Crystal; Space group; System; Theory; Remark; Result; measured
S5SbSc2; P-1; -; r²SCAN+rVV10; -; "density 3.26 g/cm³; energy above competing phases 97 meV/atom; cohesive energy 4.71 eV/atom"; -
Cd3F3H4O5Tl; P1; -; r²SCAN+rVV10; -; "density 6.28 g/cm³; energy above competing phases 19 meV/atom; cohesive energy 3.55 eV/atom"; -
CsNa2YAl2V8Si14O46; P1; -; r²SCAN+U+rVV10; -; "shear modulus 18 GPa; Young's modulus 43 GPa"; -
Cr4F14O; C2/m; -; r²SCAN+U+rVV10; -; bulk modulus 44 GPa; -
N5Sc4Y; P-1; -; r2SCAN; -; "density 4.67 g/cm³; energy above competing phases 45 meV/atom; cohesive energy 6.51 eV/atom"; -
Au2PdV2; Immm; (110) slab; r2SCAN; -; work function 4.45 eV; -
Bi2Cu2Se5; R-3m; -; HSE06+D3; -; formation energy -0.26 eV per atom; -
La2MgO6Si; R-3; -; HSE06; -; calculated least direct gap 5.62 eV; -
BiF7Ru; P21/c; -; r²SCAN+rVV10; -; formation energy -2.24 eV per atom; -
OSeZn2; P21; -; r²SCAN+rVV10; -; net magnetic moment 0.00 μB per atom; -
CoN5Ti2Y2; C2/m; -; r2SCAN; -; volume 12.6 Å³ per atom; -
As2CrMn2O2Sr2; I4/mmm; -; HSE06; -; calculated least direct gap 1.63 eV; -
O3Rh4; Pmmm; -; r2SCAN; the magnetic order is undecided; net magnetic moment 0.01 μB per atom; -
N4Si3; Imma; -; r2SCAN; -; calculated band gap 2.65 eV; N4Si3 (amorphous): band gap 5.0 eV (stoichiometric)
ordered Ba0.375Sr0.625Si2; Pm; -; r2SCAN; -; net magnetic moment 0.00 μB per atom; -
MnFeO3; Cc; -; r²SCAN+U; -; "shear modulus 75 GPa; Young's modulus 199 GPa"; -
AuRhGe2S6; R-3m; -; r²SCAN+rVV10; the magnetic order is undecided; net magnetic moment 0.09 μB per atom; -
Br2Sr; P4/n; (110) slab; r2SCAN; -; surface energy 0.29 J/m²; -
MoO6VY2; P21/c; -; r²SCAN+U; -; "density 5.90 g/cm³; energy above competing phases 6 meV/atom"; -
Mg3P4Y2; P-3m1; -; r²SCAN+rVV10; -; volume 22.1 Å³ per atom; -
CuNi5SbSe2; I-4m2; -; r2SCAN; -; "density 7.96 g/cm³; energy above competing phases 78 meV/atom; cohesive energy 4.01 eV/atom; states at Fermi level 0.63 per eV per atom"; -
Ca2In2N4Sr; C2/c; -; r2SCAN; -; volume 16.4 Å³ per atom; -
CrSbSr; P4/nmm; -; HSE06; -; calculated band gap 0.51 eV; -
La2NaO6Ru; P21/c; -; HSE06; -; calculated least direct gap 2.82 eV; -